Crystal & Symmetry & Theory & Cell volume per atom [Å³/atom] \\
\hline
Y8Sc18AlN27 & P3m1 & r2SCANh & 12.2 \\